{"compound": "Ru(0001), with a quarter layer of O in hcp hollows (2×2)", "system": "surface Ru atom (bonded to O and 9 Ru, and to Ga of the adsorbate; 1.1 Å below the adsorbate-free surface's top heavy atom; one of 3 alike) beside reacted GaMe3 (split into CH3Ga (on Ru) and 2 × CH3 (on Ru)), coverage 0.99 per nm²", "method": "r2SCAN+rVV10", "remark": "other products may be lower", "Ru–O bond length [angstrom]": 2.02, "shortest Ru–Ru bond length [angstrom]": 2.60, "largest bonded Ru–Ru distance [angstrom]": 2.82, "substrate–adsorbate bond distance d(Ru–Ga) [angstrom]": 2.55}